Calculated properties

| Compound | Space group | System | Theory | Result |
|---|---|---|---|---|
| ScGaInN3 | Pc, No. 7 | 2:2 superlattice | GGA-PBEsol | average bond length from Ga to its 4 closest atoms 1.983 angstrom; average bond length from Sc to its 4 closest atoms 2.100 angstrom |
| GaAlO3 | Cm | - | GGA-PBEsol | average bond length from Ga to its 4 closest atoms 1.899 angstrom |